First-principles data

Formula  Space group  Theory  Modulus of rigidity [GPa]  Modulus of elasticity [GPa]  Poisson ratio  Density ρ [g/cc]  Modulus of hydrostatic compression [GPa]  Universal elastic anisotropy (A_U)
rhombohedral Au₄YCa₂Ba  R-3m  DFT (r2SCAN)  19.1  49.6  0.30  8.70  34.7  1.5
MgRuGe  P4/nmm  DFT (r2SCAN)  53.6  137  0.28  6.36  105  0.27
Ni14GaSn  P4/mmm  DFT (r2SCAN)  88.6  232  0.31  9.34  202  0.73
YZr2B6  P6/mmm  DFT (r2SCAN)  212  479  0.13  5.72  215  0.11
Rb2Mg(H2P2O7)2·2H2O  P-1  DFT (r2SCAN)  12.9  32.8  0.27  2.61  22.1  2.2
tetragonal Ir₄Mg₃Si  I4/mmm  DFT (r2SCAN)  106  268  0.27  12.9  190  0.04
monoclinic Pt₃PdB₂  Pm  DFT (r2SCAN)  56.9  157  0.38  15.2  221  1.4
triclinic C₁₉H₁₆N₂O₄  P1  r2SCAN+rVV10  8.6  22.4  0.30  1.51  13.2  12
hexagonal Sn₂InLa₆  P-62m  DFT (r2SCAN)  18.3  48.2  0.32  6.27  43.8  0.07
Y2MnRh4Ge3  P-4m2  DFT (r2SCAN)  42.2  116  0.37  8.18  146  0.18
Ca3TiTa3N8  R-3m  DFT (r2SCAN)  139  336  0.21  7.31  188  0.28
rhombohedral BiAu₃Mg₄  R-3m  DFT (r2SCAN)  19.6  53.4  0.36  9.26  62.1  2.9
monoclinic Fe₂Ge₃O₈  C2/m  r2SCAN+U  62.9  168  0.33  5.51  160  2.4
triclinic Ti₃TeO₈  P1  DFT (r2SCAN)  13.8  26.9  -0.03  3.04  7.5  1.8
tetragonal Re₂Cs₃SF₁₀  I4/mmm  DFT (r2SCAN)  6.0  16.3  0.35  4.78  16.1  1.2
cubic Rh₄InS₈  F-43m  DFT (r2SCAN)  21.9  60.1  0.37  5.05  78.5  0.73
rhombohedral MoV₂Ti₄  R-3m  DFT (r2SCAN)  47.3  126  0.34  5.77  129  0.18
orthorhombic GaCo₂Tm₆  Immm  DFT (r2SCAN)  34.5  87.4  0.27  9.79  62.8  0.04
monoclinic ZrHf₂ScP₄  P2/m  DFT (r2SCAN)  82.8  206  0.25  7.04  136  1.1
Sc4ZrIr5  P4/mmm  DFT (r2SCAN)  76.1  200  0.31  12.1  179  0.14
Ba6Bi2PN  P21/c  r2SCAN+rVV10  15.0  39.1  0.30  5.59  33.2  0.45
orthorhombic Mg₂CuBaS₄  Cmcm  DFT (r2SCAN)  27.1  71.3  0.31  3.79  62.7  0.47
hexagonal Au₆La₂Ge₃  P-62m  DFT (r2SCAN)  16.2  45.9  0.42  11.8  93.0  4.3
tetragonal InCrSc₂C  P4/mmm  DFT (r2SCAN)  83.3  198  0.19  5.26  107  0.13
monoclinic Mo₂InO₇F  P2/c  DFT (r2SCAN)  45.0  118  0.31  4.88  102  1.0
VRuAs  F-43m  DFT (r2SCAN)  62.6  170  0.36  7.93  198  0.15
tetragonal Al₃LaSi  I4mm  DFT (r2SCAN)  33.0  86.9  0.32  4.08  79.4  0.23
tetragonal FeScGe  P4/nmm  DFT (r2SCAN)  64.9  162  0.25  5.78  107  0.63
hexagonal Ru₃Sc₃SiP₂  P-62m  DFT (r2SCAN)  107  268  0.25  6.47  181  0.02
MnAu5Zn6  Immm  DFT (r2SCAN)  28.1  78.2  0.39  12.8  122  1.6
FeTaMoO6  P42nm  r2SCAN+U  84.4  222  0.32  6.94  203  0.98
LaAu2In  Pmmn  DFT (r2SCAN)  12.0  34.3  0.43  11.4  72.4  7.1